DFT (r2SCAN) run on CsNaPtAs2 (C2/c), neutral Cs vacancy, 30-atom cell, from the pure elements finished: formation energy = 1.79 eV
DFT (r2SCAN) run on BeCu2I4 (I-42m), Mg replacing Cu, sublattice concentration 1/10 finished: total spin magnetic moment of the cell = 1 Bohr magnetons
hybrid DFT (HSE06) run on Co2InY (Pmma), Ag replacing In, sublattice concentration 1/8 (remark: doubtful: it includes the strain energy of another functional's geometry) finished: substitutional energy = 0.23 eV
hybrid DFT (HSE06) run on Hf5Ru4Zn (P4/mmm) finished: calculated VBM–CBM gap = 0.00 eV
r²SCAN+rVV10 run on Al2In3Ti3 (P-62m) finished: electronic DOS in a window of about ±0.2 eV centered on the Fermi energy = 0.805 states/eV per atom
DFT (r2SCAN) run on Ba5S6Sn (C2/m), (010) slab, thickness t = 6.6 Å finished: ionization potential (IP) = 2.87 eV
GAM run on AlCaCu (Pnma), (100) slab, thickness t = 7.0 Å finished: work function = 3.54 eV
DFT (r2SCAN) run on Ge2O8ScTa (I-4), neutral Ta-on-Ge antisite (site 1 of 2), 24-atom cell, μi = μi(pure element) finished: formation energy = -2.34 eV
CHGNet 0.3.0 (machine-learned potential) run on CoRu3 (P6_3/mmc), (10-10) slab, thickness t = 9.1 Å finished: surface formation energy = 1.74 J/m2
HSE03 run on AlPd2 (Pnma), (001) slab, thickness t = 15.6 Å finished: electronic DOS in a window of about ±0.2 eV centered on the Fermi energy = 0.325 states/eV per atom
DFT (r2SCAN) run on CoCuNiS4 (Imma), neutral Cu-on-Ni antisite, 28-atom cell, μi = μi(pure element) finished: formation energy = 1.35 eV
DFT-PBEsol run on Fe5O8 (C2/m), (110) slab, thickness t = 9.5 Å finished: electronic DOS in a window of about ±0.2 eV centered on the Fermi energy = 0.631 states/eV per atom, DOS spin polarization near EF = -85.78 %, highest spin magnetic moment among all atomic sites = 3.558 Bohr magnetons
DFT-PBEsol run on HfIn2Ru8Sc5 (P2/m) finished: ΔHf = -0.43 eV per atom
DFT-PBEsol run on CV3, (100) thin film, thickness ~8 Å, Nb replacing the outermost V atoms finished: work function = 4.57 eV
hybrid DFT (HSE06) run on CsCl-type LaTl (Pm-3m), (110) surface, 5.5 Å film finished: calculated VBM–CBM gap = 0.00 eV
DFT-PBEsol run on Ge3S2SeSnTe (Cm) finished: average bond length from Se to its 3 closest atoms = 2.665 Å, average bond length from Te to its 3 closest atoms = 2.807 Å